DFT results

Calculations on CsCr(SO4)2 (#12) with a symmetry test for piezoelectricity yield a maximum energy harvesting figure of merit e31,f²/ε of 0.0 GPa, a piezoelectric d coefficient for hydrostatic loading of 0.0 pC/N, a largest shear component of the piezoelectric tensor d_ij of 0.0 pC/N and a maximum thickness-shear mode (TSM) coupling k² of 0.0 %.